Computed values

We ran r2SCAN+rVV10 with HSE06 band edges on Ag on Ga's site in chalcopyrite AgGaSe2 in I-42d (remark: further charges may be stable) and found that its number of unpaired spins in charge state -1 is 1 and its number of unpaired spins in charge state -2 is 0.00.
We ran r2SCAN+rVV10 with HSE06 band edges on As(i) in As2 Ba2 Mg1 in Cmc21 and found that its number of unpaired spins in charge state +1 is 0.00, its number of unpaired spins in charge state 0 is 1 and its number of unpaired spins in charge state -1 is 0.00.
When N(S) in Ag2 S2 Sn1 Te1 in Imm2 is calculated with r2SCAN+rVV10 with HSE06 band edges, the number of unpaired spins in charge state 0 is 1 and the number of unpaired spins in charge state -1 is 0.00.
We ran r2SCAN with HSE06 band edges on Si on As's site in MgAs2 in I4122 and found that its number of unpaired spins in charge state +1 is 0.00, its number of unpaired spins in charge state 0 is 1 and its number of unpaired spins in charge state -1 is 0.00.
When H(C) in zinc-blende SiC is calculated with r2SCAN with HSE06 band edges (remark: further charges may be stable), the number of unpaired spins in charge state +3 is 0.00, the number of unpaired spins in charge state +1 is 0.00 and the number of unpaired spins in charge state 0 is 1.
We ran r2SCAN with HSE06 band edges on Ni(Al) in Al1 Ba1 F1 O4 Sr2 in I4/mcm and found that its number of unpaired spins in charge state +1 is 2, its number of unpaired spins in charge state 0 is 3, its number of unpaired spins in charge state -1 is 2, its number of unpaired spins in charge state -2 is 1 and its number of unpaired spins in charge state -3 is 0.00.
We ran r2SCAN with HSE06 band edges on Se(P) in Cu2 P7 in C2/m (site 8j at 0.12 0.34 0.17) and found that its number of unpaired spins in charge state +1 is 0.00, its number of unpaired spins in charge state 0 is 1 and its number of unpaired spins in charge state -1 is 0.00.
When Ta(i) in beta-Li3TaO4 is calculated with r2SCAN with HSE06 band edges, the number of unpaired spins in charge state -2 is 1 and the number of unpaired spins in charge state -3 is 0.00.